Computed values

formula  space group  functional  result
Y2RhPt  P4/mmm  DFT-r2SCAN  perceptual lightness L* 76; a* 2; b* (CIELAB color) 16; CIELAB chroma C* 16
Ba3Sr3Sb2N2  P6_3/mmc  r2SCAN+rVV10  barium 5p occupation number per atom 5.9; DOS-weighted average of E − E_VBM over occupied Ba 5p states -13.19 eV; antimony 5s occupation number per atom 1.8; DOS-weighted average of E − E_VBM over occupied Sb 5s states -8.21 eV; antimony 5p occupation number per atom 4.9; DOS-weighted average of E − E_VBM over occupied Sb 5p states -1.44 eV
Ba4Bi3ScO12  Im-3m  DFT-r2SCAN  perceptual lightness L* 50; a* -7; b* (CIELAB color) 9; CIELAB chroma C* 11
K3LiMn2Cl9  P-3m1  r2SCAN+U  Mn 3d partial density of states at the Fermi level per eV per Mn atom 0.34; Cl 3p partial density of states at the Fermi level per eV per Cl atom 0.14